DD-PBE0 on HSE06 geometries predicts that an As_N-V_Ga pair in α-GaN (charge -2, spin 1/2, about Cs symmetry, nucleus: Ga with 4 N at 1.87 to 1.98 Å, 3.09 Å from the atom with the most spin, mean of 3 alike) has a quadrupole coupling eQVzz/h of ⁶⁹Ga of -24.4 MHz and a net spin on the atom (in its Voronoi cell) of -0.001 electrons.